r2SCAN+rVV10 gives the reaction Ge-S + H2S → Ge-SH + H-S of one molecule with one Ge-S bond in amorphous GeS2 (at one 2.42 Å bond picked for a low product, with the attacked Ge bonded to 2 S, and the leaving S to 2 Ge at an angle of 89° to the bond, before the molecule comes) (remark: a learned potential made the glass) a Bader charge of the attacked Ge of 0.89 e and a Bader charge of the leaving S of -0.76 e.